{"compound": "ordered Zn0.25Hg0.75Te", "space_group": "Pmn21", "method": "PET-MAD-S 1.6 (machine-learned potential)", "bulk modulus [GPa]": 41}
{"compound": "AgIn2AsTe2", "space_group": "I-4m2", "method": "PET-OMAD-S (machine-learned potential)", "bulk modulus [GPa]": 44}
{"compound": "MoBrCl3", "space_group": "C2/m", "method": "rVV10", "bulk modulus [GPa]": 23}
{"compound": "SrPdP", "space_group": "P63/mmc", "method": "PET-MAD-S 1.6 (machine-learned potential)", "bulk modulus [GPa]": 76}